Computed values

Crystal, Method, Remark, Result
ZnGeN2 (100) (Pna2_1) on top of BN (0001) (P6_3/mmc), r2SCAN+rVV10 with HSE06 band edges, -, barrier height for holes going from ZnGeN2 to BN 0.12 eV; barrier height for electrons going from BN to ZnGeN2 -2.13 eV
Ni3Sn4 (001) (C2/m) on Cu2CdGeSe4 (001) (I-42m), r2SCAN+rVV10, this method failed a lab check: work of separation, ideal work of separation (W_sep) 0.87 J/m2
In0.625Al0.375As0.5625Sb0.4375/InAs interface (substrate: GaSb(001)), HSE06 with spin–orbit coupling, -, barrier height for electrons going from In0.625Al0.375As0.5625Sb0.4375 to InAs -0.676 eV; barrier height for holes going from In0.625Al0.375As0.5625Sb0.4375 to InAs 0.174 eV; calculated energy gap of In0.625Al0.375As0.5625Sb0.4375 0.764 eV; calculated energy gap of InAs 0.263 eV
Ti (0001) bonded to C (111) (diamond type), r2SCAN+rVV10, -, interlayer distance at the interface 1.75 Å
Mo3W in contact with SiO2, r2SCAN with HSE06 band edges, a learned potential made the glass; doubtful, Schottky barrier height for holes 5.275 eV
Ta(110) on AlF3(11−20) (rhombohedral trifluoride structure), r2SCAN+rVV10, -, interlayer distance at the interface 2.17 Å
β-Ga2O3/β-(Al0.75Ga0.25)2O3 interface (substrate: β-Al0.5Ga1.5O3(001)), a dielectric-dependent hybrid with spin–orbit coupling, this method failed a lab check: barrier for holes, barrier height for holes going from β-Ga2O3 to β-(Al0.75Ga0.25)2O3 0.286 eV
Sc2C (0001) (P-3m1) on MgNb2O6 (100) (Pbcn), r2SCAN+rVV10, -, closest atomic contact across the interface 1.95 Å; dipole potential step across the interface 1.88 eV